Calculated properties

Ga$_{4}$Sb$_{3}$P (P$\bar{4}$3m) by r2SCAN (remark: without LO-TO splitting) -> maximum zone-center phonon frequency (no LO-TO splitting) 309 cm-1
CdHgSTe (R3m), at 1 GPa by PBEsol (remark: without LO-TO splitting) -> maximum zone-center phonon frequency (no LO-TO splitting) 264 cm-1